optPBE-vdW gives Ca6STeSe4 (space group C2/m) (remark: doubtful) a me* of 0.41 m0.

PET-OMat-S (machine-learned potential) gives CuIn3 (space group Pm-3m) a volume of 22.4 Å3/atom.